DFT results

Calculations on AlF3 [P4132] with r2SCAN yield a net magnetization of 0.00 μ_B/atom.

Calculations on LiMoF6 [Fm-3m] with PBE yield a net magnetization of 0.12 μ_B/atom.